DFT results

Task: estimate the vdW-DF3-opt2 result for W2ZnO4 in Fd-3m (-1.5% biaxial strain in the (111) plane).
Answer: density of states within about 0.4 eV of the Fermi level 0.408 states/eV per atom

Q: What does SCAN give for anti-CdI2-type Ti2O in P-3m1?
A: The density of states within about 0.4 eV of the Fermi level is 0.360 states/eV per atom.

Q: What does HSE06 give for Mo2 Nb1 Re1 Se8 in No. 25 (+3% biaxial strain in (010), no Poisson relaxation)?
A: The density of states within about 0.4 eV of the Fermi level is 0.268 states/eV per atom.

Task: estimate the r²SCAN+D3(BJ)-ATM result for SrO4 in C2/c.
Answer: density of states within about 0.4 eV of the Fermi level 0.928 states/eV per atom

Task: estimate the r²SCAN result for Cr4 Ga1 Ni1 S8 in No. 216 (remark: doubtful: the run may have ended in a false, metastable or unconverged electronic or spin state).
Answer: density of states within about 0.4 eV of the Fermi level 0.266 states/eV per atom and spin polarisation near the Fermi level -82.33 %

Q: What does r²SCAN give for In1 O4 W1 in No. 14 (uniaxial [100] strain of -2.4%)?
A: The density of states within about 0.4 eV of the Fermi level is 0.399 states/eV per atom, the energy relative to the unstrained cell is 3.193 meV/atom and the uniaxial stress, positive in tension is -3.454 GPa.

Q: What does PBEsol give for MoNb5N6 in P-62m?
A: The density of states within about 0.4 eV of the Fermi level is 0.226 states/eV per atom, the shear modulus (Hill average) is 208.0 GPa, the Young's modulus (Hill average) is 520.3 GPa, the elastic constant C11 is 627.6 GPa, the elastic constant C12 is 221.1 GPa and the elastic constant C13 is 195.0 GPa.

Task: estimate the MS0 result for Hf2NbIn in Cmmm.
Answer: density of states within about 0.4 eV of the Fermi level 0.933 states/eV per atom

Task: estimate the r²SCAN+rVV10 result for Ge2 Pt1 Y1 Zn1 in No. 22.
Answer: density of states within about 0.4 eV of the Fermi level 0.194 states/eV per atom

Task: estimate the r²SCAN result for Al3 Nb2 Ru1 in No. 194.
Answer: density of states within about 0.4 eV of the Fermi level 0.621 states/eV per atom

Q: What does PBEsol give for Ge4 Nb3 Ti4 Zr1 in No. 38?
A: The density of states within about 0.4 eV of the Fermi level is 0.669 states/eV per atom, the shear modulus (Hill average) is 72.70 GPa, the Young's modulus (Hill average) is 189.5 GPa, the highest zone-centre vibration of the computed cell is 365.3 cm⁻¹, the energy of mixing from NbTiGe and ZrTiGe in the I4/mmm structure is -3.471 meV/atom and the Poisson's ratio (Hill average) is 0.303.

Task: estimate the r²SCAN result for Hf2 Ni5 Ru1 Zr4 in No. 107.
Answer: density of states within about 0.4 eV of the Fermi level 0.937 states/eV per atom and highest zone-centre vibration of the computed cell 215.6 cm⁻¹

Task: estimate the r²SCAN+SOC result for Ga1 In2 La1 Sc2 in No. 139.
Answer: density of states within about 0.4 eV of the Fermi level 0.625 states/eV per atom and energy of mixing from LaSc2In3 and LaSc2Ga3 in the P4/mmm structure 23.91 meV/atom

Q: What does WC give for Co1 Pb2 in No. 140?
A: The density of states within about 0.4 eV of the Fermi level is 0.973 states/eV per atom.

Q: What does r²SCAN give for Ga7AlN5As3 in P3m1 (-4.5% biaxial strain in the (0001) plane)?
A: The density of states within about 0.4 eV of the Fermi level is 0.086 states/eV per atom, the energy relative to the unstrained cell is 54.60 meV/atom and the mean in-plane stress, positive in tension is -13.74 GPa.

Q: What does OFR2 give for Ba3MgO in Pm-3m?
A: The density of states within about 0.4 eV of the Fermi level is 0.928 states/eV per atom.

Task: estimate the HSE06 result for Ni5 Sn1 in No. 65.
Answer: density of states within about 0.4 eV of the Fermi level 0.304 states/eV per atom, spin polarisation near the Fermi level -13.39 % and largest spin moment on one atom 0.947 μB

Task: estimate the SOGGA result for TaAg2 in Cmcm.
Answer: density of states within about 0.4 eV of the Fermi level 0.645 states/eV per atom, shear modulus (Hill average) 52.09 GPa, Young's modulus (Hill average) 141.6 GPa, highest zone-centre vibration of the computed cell 188.9 cm⁻¹, Poisson's ratio (Hill average) 0.359 and longitudinal speed of sound in a polycrystal 4.239 km/s

Q: What does HSE06 give for Cu2 Ga1 Pt3 in No. 10?
A: The density of states within about 0.4 eV of the Fermi level is 0.256 states/eV per atom.

Task: estimate the LDA result for C6 Hf2 Nb1 Ta3 in No. 156 (cell parameters taken from Ta3NbTi2C6).
Answer: density of states within about 0.4 eV of the Fermi level 0.276 states/eV per atom

Q: What does HISS give for Co3 Cr2 Mo1 Ta6 in No. 71?
A: The density of states within about 0.4 eV of the Fermi level is 0.409 states/eV per atom, the spin polarisation near the Fermi level is 47.99 % and the largest spin moment on one atom is 1.803 μB.

Task: estimate the r²SCAN result for Pd1 Pt1 Te10 in No. 2.
Answer: density of states within about 0.4 eV of the Fermi level 0.394 states/eV per atom, highest zone-centre vibration of the computed cell 167.7 cm⁻¹ and energy of mixing from PtTe5 and PdTe5 in the C2/m structure -0.181 meV/atom

Task: estimate the LDA result for Cl6 La5 Y1 in No. 8.
Answer: density of states within about 0.4 eV of the Fermi level 0.934 states/eV per atom

Task: estimate the GAM result for C2 Ge4 Pb1 Si4 Sn1 in No. 8.
Answer: density of states within about 0.4 eV of the Fermi level 0.055 states/eV per atom